DFT results

monoclinic gallium oxide, rhenium substituting for gallium, ground-state structure at each charge state q by DFT-r2SCAN (remark: the supercell may bias an open shell's anisotropy; not checked against measurements) -> min eig(P_ij), elastic dipole tensor, q = +2, E_F − E_VBM = 0 (positive for expansion) 2.5 eV, intermediate principal value of the elastic dipole tensor (positive = expansive) for charge state +2, Fermi level at the VBM 5.4 eV, largest principal value of the elastic dipole tensor in charge state +2 with the Fermi level at the VBM (positive for lattice expansion) 7.9 eV
Si(001)-(2×1) with all other surface sites capped by H, reaction AsH2* + H* → AsH* + H2(g) (elimination from an adsorbed fragment; the group's H leaves with the other site's H) at the two atoms of one dimer (Ge-AsH2 and Ge-H), periodic surface cell, 2.36 nm² by r²SCAN+rVV10 -> zero-point vibrational energy correction to the barrier height -0.10 eV
N on O's site in amorphous In-Ga-Zn oxide (In:Ga:Zn = 2:1:2), at an O site originally bonded to Ga at 1.82 Å, In at 2.17 Å, In at 2.27 Å, In at 2.31 Å by DD-PBE0 (remark: a learned potential made the glass; not checked against measurements, and a related check on crystals missed; one site in one model) -> O vacancy filling energy relative to ½N2 (q = 0 empty, q = -1 filled, E_F at the CBM, negative if exothermic) -0.66 eV, O vacancy filling energy relative to ½N2 (q = +2 empty, q = -1 filled, E_F at the CBM, negative if exothermic) -1.38 eV
Re adatom on porous free-standing graphene lacking one six-atom ring, the 6 dangling-bond edge atoms each capped by one H by rev-vdW-DF2 on r²SCAN+rVV10 geometries (remark: the same calculation in r2SCAN+rVV10 missed its lab check; a lower state that displaces an atom of the sheet isn't counted) -> energy at the global minimum site vs. adatom on the pristine sheet -0.50 eV
clean Co(0001), surface Co atom (bonded to 9 Co, and to Cl and Mo of the adsorbate; level with the adsorbate-free surface's top heavy atom; one of 4 alike) beside reacted MoCl5 (split into Cl4Mo (on Co) and Cl (on Co)), at a coverage of 1.19/nm² by PBEsol ΔSCF on r²SCAN+rVV10 geometries (remark: its lab check passed, but had no case like this; its calibration, in a metal, may not carry over; other products may be lower; about the mean of a spin-split line) -> Co 2p3/2 core-level binding energy relative to E_F (calibrated against one experimental peak) 778.02 eV
CH3OH/RuSi(110) (CsCl-type, Ru/Si-terminated) by r²SCAN+rVV10//rev-vdW-DF2 (remark: the same calculation in rev-vdW-DF2 missed its lab check on binding energies) -> adsorption free energy in the harmonic approximation at 200 °C and 10 Pa 0.48 eV, adsorption free energy in the harmonic approximation at 300 °C and 10 Pa 0.71 eV, adsorption free energy in the harmonic approximation at 400 °C and 10 Pa 0.94 eV
Zn_Al defect in the topmost plane of the Al-terminated (100) surface of RuAl by r²SCAN+rVV10 on rescaled rev-vdW-DF2 geometries (remark: the same calculation in rev-vdW-DF2 missed its lab check on pure metals) -> reaction energy ΔE for host + Zn(s) → Zn-substituted host + Al(s) 0.82 eV, energy change on moving the impurity to this site from an equivalent site 5.8 Å below the surface -1.00 eV
amorphous Al2O3 with 7.2 OH per nm², reaction [C4H10N]* + MoO2Cl2 → Cl* + [C4H10N]MoO2Cl at a full inhibitor layer of butylamine (bound by BuNH2 + OH* → C4H10N* + H2O; 3.6 per nm²), 1.11 nm² cell, gas at 10 Pa by transition-state theory on HSE06-D3(BJ)//r²SCAN+rVV10 (remark: not checked against measurements; from a constrained structure, not a true saddle; one patch of a glass that a learned potential made; the slab has a lower form; with estimated vibrations) -> log10 of the rate constant from the adsorbed state in s⁻¹ at 400 °C 1.2
a-InGaZnO (In:Ga:Zn = 2:2:1), O atom (neighbours Ga at 1.82 Å (which has 4 O), Zn at 2.04 Å (5 O), In at 2.20 Å (6 O)), pristine, quenched model 1, 1 eV broadening, energies calibrated against the measured ZnO peak by r²SCAN with half a core hole (remark: such values missed their lab check; a learned potential made the glass) -> rising-edge energy at 0.25 Mb in the O K-edge absorption spectrum 532.10 eV, absorption-weighted mean photon energy ⟨E⟩ at the O K edge from 528 to 548 eV 538.49 eV, O K-edge NEXAFS peak position (1st of 3) 534.1 eV, E_peak (O K-edge XAS, 2nd of 3 peaks) 535.7 eV, E_peak (O K-edge absorption, peak 3 of 3) 538.5 eV
amorphous Si3N4 film surface with NH2 and NH site densities of 4.3 and 4.3 nm⁻², respectively, benzenethiol adsorbed, simulation cell cross-section 1.16 nm² by ωB97M-V//r²SCAN+rVV10 (remark: not checked against measurements; one patch of a glass that a learned potential made; the slab has a lower form) -> E_ads of the molecule (negative = bound) -0.85 eV
hydroxylated monoclinic HfO2(-111) surface (2.3 terminal OH/nm², 2.3 bridging OH/nm²), Si atom (in SiH3; bonded to 3 H, and to 2 O of the surface) of reacted SiH3Cl (split into SiH3 (on Hf and O) and Cl (on Hf)), at a coverage of 0.76/nm² by r²SCAN ΔSCF on r²SCAN+rVV10 geometries (remark: not checked against measurements; other products may be lower) -> Si 2p3/2 core-level shift with respect to gaseous SiH3Cl (its Si bound to 3 H and Cl) -1.41 eV, initial-state part of the Si 2p3/2 shift (relative to Si bonded to 3 H and Cl in gaseous SiH3Cl) 0.12 eV, final-state (screening) part of the Si 2p3/2 shift (relative to Si bonded to 3 H and Cl in gaseous SiH3Cl) -1.53 eV
abstraction reaction AlH(CH3)2 + H → AlH(CH2)(CH3) + H2 in the gas phase by ωB97M-V//ωB97X-D3(BJ) -> H(products) − H(reactants) at 298 K -20.7 kJ/mol, Δ_rG(100 °C, 1 bar) -25.9 kJ/mol, Δ_rG(200 °C, 1 bar) -27.9 kJ/mol, Δ_rG(300 °C, 1 bar) -30.1 kJ/mol, Δ_rG(400 °C, 1 bar) -32.3 kJ/mol
native molybdenum oxide, modeled as amorphous MoO3 with 4.1 OH groups per nm², compared with amorphous SiO2 with 4.1 OH groups per nm², initial uptake of tricarbonyl(trimethylenemethane)ruthenium after the inhibitor acetic acid (100 Pa; a full layer wherever it stays), p_precursor = 10 Pa by transition-state theory on rev-vdW-DF2//r²SCAN+rVV10 (no better than guessing on published processes) (remark: this method missed its lab check on sticking probabilities; first steps on ideal surfaces, not a film's selectivity; one patch of a glass that a learned potential made; the limits are for a further step that takes 1 s or no time; the reference surface relaxed to a lower form; the slab has a lower form; this approach missed its lab check on selectivity; uptake on SiO2 may be too high; uptake on oxidised Mo is rough) -> lower bound of log10 of the oxidized-Mo-to-SiO2 uptake-rate ratio at 150 °C 0.8, upper limit of the base-10 logarithm of the uptake rate on oxidised molybdenum relative to SiO2 at 150 °C 2.1
a-InGaZnO4, O atom (bonded to 2 In and 1 Ga; 3.02 Å from the defect) at interstitial H (charge -1; as a hydroxyl; nearest metals Ga at 2.4 Å, In at 2.6 Å, Ga at 2.7 Å, Zn at 2.8 Å and In at 3.3 Å) by HSE06 on r²SCAN geometries (remark: such values missed their lab check; a learned potential made the glass; it may ionize in a larger cell; metals trap two of the electrons, and in HSE06 such forms are almost never as stable as charge +1) -> ¹⁷O C_Q 6.29 MHz
gas-phase negative ion formation via e⁻ + Ga(O)H → GaH⁻ + O by B2GP-PLYP-D3(BJ)//ωB97X-D3(BJ) (remark: not checked against measurements) -> minimum energy thermochemically required for the reaction at 0 K 4.38 eV
3C-silicon carbide, antimony substituting for silicon, defects of charge +1, ignoring scattering from mobile carriers by PBEsol (partly with r²SCAN force constants) + T-matrix and Boltzmann transport (remark: the same calculation in r2SCAN missed its lab check on dopants that give free carriers; the defect's scattering is probably a little low; may not be converged in the phonon mesh; rough, as it's largely extrapolated to long waves; from a small supercell, whose images affect the defect strongly) -> phonon heat conductivity for 1 × 10²¹ defects per cubic centimeter at 300 K 64.4 W m⁻¹ K⁻¹
gaseous BI2 by PBE0-D3(BJ) -> dipole moment μ 0.57 D, HOMO energy level -6.03 eV, calculated energy difference between the LUMO and the HOMO 3.48 eV, zero-point energy (ZPE) 8.0 kJ/mol, standard molar entropy S°_m(298 K) 309 J/(mol K), harmonic vibrational frequency of the most intense IR band 774 cm-1
(3-aminopropyl)triethoxysilane adsorbed on amorphous SiO2 with 4.1 Si-CH3 per nm², molecular adsorbate, areal density 0.69 nm⁻² by r²SCAN+rVV10 (remark: not checked against measurements; one small patch, and a learned potential made the glass) -> adsorption energy, negative when adsorption is favourable -0.88 eV
clean W(110), Cl atom (in ClMo; bonded to Mo, and to 2 W of the surface) of the adsorbed product of the step MoCl3* → MoCl2* + Cl* (earlier: MoCl5 dissociates at its bond to Cl, then the fragment gives Cl to the face), at a coverage of 0.88/nm² by PBEsol ΔSCF on r²SCAN+rVV10 geometries (remark: its lab check passed, but had no case like this; one Cl had left the Mo atom beforehand, which the equation doesn't show; the product may have lower forms) -> Cl 2p3/2 core-level binding energy relative to E_F (calibrated against one experimental peak) 198.90 eV
HfO2:Dy (Pca2₁, 18.8% cation-site substitution, 4.69% of O sites vacant for charge balance), stress-free, Hf26Dy6O61 SQS supercell, one configuration by r²SCAN+rVV10 (remark: not checked against measurements; the polar phase is strongly distorted) -> a-axis length 5.213 Å, lattice constant b 5.100 Å, unit-cell dimension along the c axis 5.124 Å
the gas-phase dissociative ionization e⁻ + GeCl4(PMe3) → GeCl4 + PMe3⁺ + 2 e⁻ by PBE0-D3(BJ)//ωB97X-D3(BJ) (remark: not checked against measurements) -> minimum energy thermochemically required for the reaction at 0 K 8.10 eV
Cl-covered Si(001)-2×1, reaction BH3(g) + Cl* → BH2* + HCl(g) (exchange with a surface group; the two bonds swap partners) at a surface Si atom, 2.36 nm² cell by r²SCAN+rVV10 -> zero-point correction to the barrier height measured from the adsorbed reactants -0.08 eV, zero-point energy of the transition state relative to that of the isolated reactants 0.00 eV, ΔE_ZPE for reactant adsorption before reaction 0.08 eV, zero-point contribution to the reaction energy, with reactants and products each at infinite separation -0.02 eV
cleavage of the Ge–Ge bond in GeH2(OH)-GeH3 (Ge cluster model) by HF in aqueous solution, explicit solvation by 3 further H2O, 1 mol dm⁻³ etchant, by an associative mechanism by ωB97M-V/SMD//B3LYP-D4 (remark: this method missed its lab check) -> reactant-complex free energy at 25 °C, referenced to the free reactants 17.7 kJ/mol, free energy of activation from the separated reactants to the first transition state at 25 °C (Ge–F bond formation with 4 hydrogen transfers) 65.6 kJ/mol, relative free energy ΔG of the adduct IM1 at 25 °C (separated reactants taken as zero) 5.8 kJ/mol, ΔG(separated reactants → Int2) at 25 °C, with the bond cleaved and a new substituent on the central atom 140.8 kJ/mol, ΔG of the product complex vs. separated reactants (25 °C) 0.7 kJ/mol
Cl atom loss from gaseous LaCl3 to form LaCl2 by r²SCAN-D4//ωB97X-D3(BJ) (remark: not checked against measurements) -> BDE(0 K) 5.26 eV
aqueous-phase HF2⁻ attack cleaving the B–O linkage of a B(OH)2-OSi(OH)3 cluster representing borosilicate glass, explicit solvation by 3 further H2O, 1 mol dm⁻³ etchant, by an associative mechanism by PBE0-D3(BJ)/SMD//B3LYP-D4 (remark: this method missed its lab check; the change with temperature is unreliable; a lower path may exist) -> log10 of the reaction rate per bond in 1/s from the Eyring equation at 80 °C with 1 M etchant 5.7
a shorted capacitor of polar (Pca21) Hf0.5Zr0.5O2 (001) between CoAl(110) electrodes, 8 cation planes thick, ordered alloy, CsCl-type CoAl strained to fit the film, abrupt single-domain model, polarization counted from cubic fluorite, polarized from bottom to top, with one O moved from the film's outermost layer into the electrode at the bottom interface, one per 79 Å², neutral cell by r²SCAN+rVV10 (remark: not checked against measurements; the electrode is strained by up to 6.9%) -> net electrons gained by the bottom electrode's host atoms from the defect (QTAIM) -0.19, defect-to-top-electrode electron transfer (Bader, electrode atoms only) -0.08, Bader charge of the moved O -1.43 e, depth of the moved O past the electrode's first metal plane 0.53 Å
Pt2Al3 [P-3m1], platinum-on-aluminum-site plus aluminum monovacancy pair by DFT-r2SCAN (remark: not checked against measurements; its lowest form is 2 × Al vacancy plus Pt interstitial) -> pressure derivative of the migration enthalpy, ∂H_m/∂p, for jumps within the basal plane 8.6 Å³, in-plane attempt frequency ν* (Vineyard), basal plane 9.2 THz, modulus of the saddle-point imaginary phonon frequency for migration perpendicular to the c axis 2.7 THz
gaseous Ta(NEt)Br3, name: tribromo(ethylimido)tantalum by ωB97M-V//ωB97X-D3(BJ) -> Ta-centred 5d character of the orbital holding the additional electron in the structurally relaxed anion 70 %, Br-centred 4p character of the orbital holding the additional electron in the structurally relaxed anion 19 %, fraction of the relaxed anion's excess-electron orbital outside the occupied free-atom shells 6 %, excess-electron orbital RMS radius (optimised anion) 1.8 Å
reaction of [Hg(H2O)6]²⁺ with NH3 in water to give [Hg(NH3)(H2O)5]²⁺ and H2O by ωB97M-V/SMD//B3LYP-D4 with 12 explicit outer waters plus a DLPNO-CCSD(T) correction found without them (remark: the same calculation in ωB97M-V/SMD missed its lab check; the method's mean absolute error on like measurements is 2.3 log units) -> lg K for complex formation at 25 °C 10.1
β-ditantalum hydride, lattice parameters a < b < c by RPBE + Boltzmann transport with electron-phonon scattering (remark: the same calculation in r2SCAN missed its lab check) -> phonon-limited electrical resistivity along a at 295 K 11.2 μΩ·cm, electron-phonon resistivity at 295 K along [010] 13.0 μΩ·cm, c-axis phonon-limited resistivity at 295 K 12.8 μΩ·cm, resistivity due to phonon scattering at T = 295 K (1/σ_avg, with σ averaged over directions) 12.3 μΩ·cm, electron mean free path at 295 K, ρλ/ρ_ph 7.52 nm
gaseous hexafluorobutadiene (C4F6), F atom (bonded to C; F-C 1.35 Å; one of 2 alike), isolated-molecule calculation by r²SCAN on r²SCAN+rVV10 geometries -> Bader charge on F in the ground state -0.64 e, Bader charge on core-ionised F, counting the hole's positive charge 0.07 e
amorphous In-Ga-Zn oxide (In:Ga:Zn = 5:1:6), O atom (bonded to 2 In, 1 Ga and 1 Zn; 3.22 Å from the defect) at interstitial H (charge -1; as H on metal; nearest metals In at 1.9 Å, Zn at 1.9 Å, Zn at 3.0 Å, In at 3.1 Å and In at 3.3 Å) by DFT-r2SCAN (remark: such values missed their lab check; a learned potential made the glass; usually not the lowest form at this charge) -> ¹⁷O C_Q -3.07 MHz, η (EFG) 0.78